When a 2D sheet of Zr3PtSe8 is calculated with DFT-PBEsol, the ionization energy is 5.34 eV.
We ran DFT-r2SCAN on a neutral tantalum-on-arsenic antisite defect in TaSiAs (P4/nmm, No. 129) (24-atom cell) and found that its density of states within about 0.4 eV of the Fermi level is 0.269 states/eV per atom.